Computed values

F-43m InAs containing 5.6×10²⁰ cm⁻³ of Mn_In defects (3.12% of In sites), periodically repeated neutral impurity, at the pure host's r2SCAN+rVV10 lattice constants, SOC not included | LAK on r2SCAN geometries (remark: not checked against measurements) | Fermi level below the valence band edge (undoped host with as many holes in rigid bands): 0.176 eV | density of states at the Fermi level (undoped host with as many holes in rigid bands): 4.9e+21 per eV per cm³
Si-doped GaAlAs₂ (P-4m2, 1.56% of As sites substituted, 3.4×10²⁰ cm⁻³), periodically doped ordered alloy, neutral impurities, r2SCAN cell parameters from before doping, excluding SOC | LAK on r2SCAN geometries (remark: not checked against measurements) | Fermi level below the valence band edge (undoped host with as many holes in jellium): 0.120 eV
F-43m phase of GaP with Ge-for-P substitution at 6.25% of the P positions (doping level 1.5×10²¹ cm⁻³), periodic dopants in the neutral charge state, lattice vectors of the r2SCAN-relaxed undoped host, spin-orbit effects omitted | LAK on r2SCAN geometries (remark: not checked against measurements) | Fermi level below the valence band edge (undoped host with as many holes in jellium): 0.321 eV
F-43m CdTe containing 2.3×10²⁰ cm⁻³ of N_Te defects (1.56% of Te sites), periodically repeated neutral impurity, at the pure host's r2SCAN+rVV10 lattice constants, SOC not included | LAK on r2SCAN geometries (remark: not checked against measurements) | Fermi level below the valence band edge: 0.074 eV | Fermi level below the conduction band edge: 1.349 eV
GaAlAs2 (P-4m2) with Zn on 12.5% of the Ga sites (1.4×10²¹ cm⁻³), ordered alloy, periodic array of neutral dopants, at the undoped r2SCAN lattice, no spin-orbit coupling | LAK on r2SCAN geometries (remark: not checked against measurements) | Fermi level below the valence band edge (undoped host with as many holes in jellium): 0.284 eV
F-43m GaAs containing 3.4×10²⁰ cm⁻³ of Ca_Ga defects (1.56% of Ga sites), periodic dopants in the neutral charge state, lattice vectors of the r2SCAN-relaxed undoped host, spin-orbit effects omitted | r2SCAN (remark: not checked against measurements) | Fermi level below the valence band edge (undoped host with as many holes in jellium): 0.143 eV
F-43m phase of GaP with Be-for-Ga substitution at 6.25% of the Ga positions (doping level 1.5×10²¹ cm⁻³), periodic dopants in the neutral charge state, lattice vectors of the r2SCAN-relaxed undoped host, spin-orbit effects omitted | LAK on r2SCAN geometries (remark: not checked against measurements) | Fermi level below the valence band edge: 0.315 eV | Fermi level below the conduction band edge: 2.561 eV
BP (F-43m) with Ge on 3.12% of the P sites (1.3×10²¹ cm⁻³), periodic array of neutral dopants, at the undoped r2SCAN lattice, no spin-orbit coupling | r2SCAN (remark: not checked against measurements) | Fermi level below the valence band edge: 0.331 eV | Fermi level below the conduction band edge: 1.626 eV
cubic BN (F-43m) with a 6.25% C fraction on the N sublattice (5.3×10²¹ cm⁻³), periodic dopants in the neutral charge state, lattice vectors of the r2SCAN-relaxed undoped host, spin-orbit effects omitted | LAK on r2SCAN geometries (remark: not checked against measurements) | Fermi level below the valence band edge (undoped host with as many holes in jellium): 0.511 eV
2H-WSe₂:Sb (P63/mmc, [Sb] = 6.7×10²⁰ cm⁻³, 2.08% of Se sites), layered bulk, neutral dopants in a periodic supercell, undoped r2SCAN+rVV10 lattice parameters, without SOC | r2SCAN on r2SCAN+rVV10 geometries (remark: not checked against measurements; the sampled k-points may miss some valleys) | Fermi level below the valence band edge: 0.240 eV | Fermi level below the conduction band edge: 1.335 eV
F-43m GaSb containing 5.5×10²⁰ cm⁻³ of Mg_Ga defects (3.12% of Ga sites), periodically repeated neutral impurity, at the pure host's r2SCAN+rVV10 lattice constants, SOC not included | TASK on r2SCAN geometries (remark: not checked against measurements) | Fermi level below the valence band edge (undoped host with as many holes in jellium): 0.272 eV
F-43m phase of AlP with Mg-for-Al substitution at 6.25% of the Al positions (doping level 1.5×10²¹ cm⁻³), periodic dopants in the neutral charge state, lattice vectors of the r2SCAN-relaxed undoped host, spin-orbit effects omitted | LAK on r2SCAN geometries (remark: not checked against measurements) | Fermi level below the valence band edge: 0.159 eV | Fermi level below the conduction band edge: 2.520 eV
F-43m phase of AlSb with Cd-for-Al substitution at 6.25% of the Al positions (doping level 1.1×10²¹ cm⁻³), periodically repeated neutral impurity, at the pure host's r2SCAN+rVV10 lattice constants, SOC not included | LAK on r2SCAN geometries (remark: not checked against measurements) | Fermi level below the valence band edge (undoped host with as many holes in rigid bands): 0.281 eV | density of states at the Fermi level (undoped host with as many holes in rigid bands): 6.1e+21 per eV per cm³
2H-MoSe2 (P63/mmc) with V on 4.17% of the Mo sites (6.7×10²⁰ cm⁻³), bulk layered crystal, periodic array of neutral dopants, at the undoped r2SCAN+rVV10 lattice, no spin-orbit coupling | TASK on r2SCAN+rVV10 geometries (remark: not checked against measurements) | Fermi level below the valence band edge (undoped host with as many holes in rigid bands): 0.305 eV | density of states at the Fermi level (undoped host with as many holes in rigid bands): 3.7e+21 per eV per cm³
F-43m phase of SiGe with Be-for-Ge substitution at 6.25% of the Ge positions (doping level 1.5×10²¹ cm⁻³), periodically doped ordered alloy, neutral impurities, r2SCAN cell parameters from before doping, excluding SOC | TASK on r2SCAN geometries (remark: not checked against measurements) | Fermi level below the valence band edge (undoped host with as many holes in rigid bands): 0.744 eV | density of states at the Fermi level (undoped host with as many holes in rigid bands): 7e+21 per eV per cm³
F-43m ZnTe containing 2.8×10²⁰ cm⁻³ of As_Te defects (1.56% of Te sites), periodically repeated neutral impurity, at the pure host's r2SCAN+rVV10 lattice constants, SOC not included | TASK on r2SCAN geometries (remark: not checked against measurements) | Fermi level below the valence band edge (undoped host with as many holes in rigid bands): 0.104 eV | density of states at the Fermi level (undoped host with as many holes in rigid bands): 4.1e+21 per eV per cm³
F-43m CdTe containing 4.5×10²⁰ cm⁻³ of As_Te defects (3.12% of Te sites), periodically repeated neutral impurity, at the pure host's r2SCAN+rVV10 lattice constants, SOC not included | HSE06 on r2SCAN geometries (remark: not checked against measurements) | Fermi level below the valence band edge: 0.121 eV | Fermi level below the conduction band edge: 1.588 eV
SiGe (F-43m) with Zn on 3.12% of the Si sites (7.3×10²⁰ cm⁻³), ordered alloy, periodic array of neutral dopants, at the undoped r2SCAN lattice, no spin-orbit coupling | r2SCAN (remark: not checked against measurements) | Fermi level below the valence band edge (undoped host with as many holes in rigid bands): 0.451 eV | density of states at the Fermi level (undoped host with as many holes in rigid bands): 5.5e+21 per eV per cm³
AlP (F-43m) with Mg on 1.56% of the Al sites (3.8×10²⁰ cm⁻³), periodic array of neutral dopants, at the undoped r2SCAN lattice, no spin-orbit coupling | LAK on r2SCAN geometries (remark: not checked against measurements) | Fermi level below the valence band edge (undoped host with as many holes in rigid bands): 0.080 eV | density of states at the Fermi level (undoped host with as many holes in rigid bands): 7e+21 per eV per cm³
F-43m AlSb containing 5.4×10²⁰ cm⁻³ of C_Sb defects (3.12% of Sb sites), periodically repeated neutral impurity, at the pure host's r2SCAN+rVV10 lattice constants, SOC not included | TASK on r2SCAN geometries (remark: not checked against measurements) | Fermi level below the valence band edge: 0.148 eV | Fermi level below the conduction band edge: 2.178 eV
AlSb (F-43m) with Mg on 3.12% of the Al sites (5.4×10²⁰ cm⁻³), periodic array of neutral dopants, at the undoped r2SCAN+rVV10 lattice, no spin-orbit coupling | LAK on r2SCAN geometries (remark: not checked against measurements) | Fermi level below the valence band edge (undoped host with as many holes in jellium): 0.180 eV
Tl-doped Si₃Ge (P-4m2, 1.5×10²¹ cm⁻³, 4.17% of Si sites substituted), ordered alloy host, neutral periodic dopants, site surrounded by 2 Si and 2 Ge, undoped r2SCAN lattice kept, Wyckoff site symmetry mm2, no SOC | TASK on r2SCAN geometries (remark: not checked against measurements; another form is close in energy, and other methods may prefer it) | Fermi level below the valence band edge (undoped host with as many holes in rigid bands): 0.479 eV | density of states at the Fermi level (undoped host with as many holes in rigid bands): 5.3e+21 per eV per cm³
Be-doped 3C-SiC (F-43m) with 6.25% of the Si sites substituted (3.0×10²¹ cm⁻³), regular array of uncharged dopant atoms, r2SCAN-optimized cell of the undoped host, site point group -43m, spin-orbit effects omitted | r2SCAN (remark: not checked against measurements; another form is close in energy, and other methods may prefer it) | Fermi level below the valence band edge (undoped host with as many holes in rigid bands): 0.433 eV | density of states at the Fermi level (undoped host with as many holes in rigid bands): 2e+22 per eV per cm³
GaSb (F-43m) with Mg on 6.25% of the Ga sites (1.1×10²¹ cm⁻³), periodic array of neutral dopants, at the undoped r2SCAN+rVV10 lattice, no spin-orbit coupling | LAK on r2SCAN geometries (remark: not checked against measurements) | Fermi level below the valence band edge (undoped host with as many holes in rigid bands): 0.388 eV | density of states at the Fermi level (undoped host with as many holes in rigid bands): 4.7e+21 per eV per cm³
InAs (F-43m) with Ca on 1.56% of the In sites (2.8×10²⁰ cm⁻³), periodic array of neutral dopants, at the undoped r2SCAN+rVV10 lattice, no spin-orbit coupling | TASK on r2SCAN geometries (remark: not checked against measurements) | Fermi level below the valence band edge (undoped host with as many holes in jellium): 0.119 eV
2H-MoSe2 (P63/mmc) with P on 1% of the Se sites (3.2×10²⁰ cm⁻³), bulk layered crystal, periodic array of neutral dopants, at the undoped r2SCAN+rVV10 lattice, no spin-orbit coupling | TASK on r2SCAN+rVV10 geometries (remark: not checked against measurements) | Fermi level below the valence band edge (undoped host with as many holes in jellium): 0.190 eV
V-substituted SiGe (F-43m, 1.56% V occupancy on the Ge site, 3.7×10²⁰ cm⁻³), periodically doped ordered alloy, neutral impurities, r2SCAN cell parameters from before doping, excluding SOC | TASK on r2SCAN geometries (remark: not checked against measurements) | Fermi level below the valence band edge: 0.155 eV | Fermi level below the conduction band edge: 1.316 eV
F-43m BP containing 6.7×10²⁰ cm⁻³ of Si_P defects (1.56% of P sites), periodic dopants in the neutral charge state, lattice vectors of the r2SCAN-relaxed undoped host, spin-orbit effects omitted | r2SCAN (remark: not checked against measurements) | Fermi level below the valence band edge (undoped host with as many holes in rigid bands): 0.229 eV | density of states at the Fermi level (undoped host with as many holes in rigid bands): 4.5e+21 per eV per cm³
GaAlAs2 (P-4m2) with C on 1.56% of the As sites (3.4×10²⁰ cm⁻³), ordered alloy, periodic array of neutral dopants, at the undoped r2SCAN lattice, no spin-orbit coupling | r2SCAN (remark: not checked against measurements) | Fermi level below the valence band edge (undoped host with as many holes in jellium): 0.121 eV
Cd-doped GaAlAs₂ (P-4m2, 1.4×10²¹ cm⁻³, 12.5% of Ga sites substituted), periodically doped ordered alloy, neutral impurities, r2SCAN cell parameters from before doping, excluding SOC | r2SCAN (remark: not checked against measurements) | Fermi level below the valence band edge (undoped host with as many holes in rigid bands): 0.287 eV | density of states at the Fermi level (undoped host with as many holes in rigid bands): 7.6e+21 per eV per cm³
2H-MoTe2 (P63/mmc) with Sb on 1% of the Te sites (2.6×10²⁰ cm⁻³), bulk layered crystal, periodic array of neutral dopants, at the undoped r2SCAN+rVV10 lattice, no spin-orbit coupling | LAK on r2SCAN+rVV10 geometries (remark: not checked against measurements; the sampled k-points may miss some valleys) | Fermi level below the valence band edge (undoped host with as many holes in jellium): 0.081 eV
Ga-doped Si₃Ge (P-4m2, 0.521% of Si sites substituted, 1.9×10²⁰ cm⁻³), ordered alloy host, neutral periodic dopants, site surrounded by 2 Si and 2 Ge, undoped r2SCAN lattice kept, Wyckoff site symmetry mm2, no SOC | r2SCAN (remark: not checked against measurements; another form is close in energy, and other methods may prefer it) | Fermi level below the valence band edge: 0.111 eV | Fermi level below the conduction band edge: 0.632 eV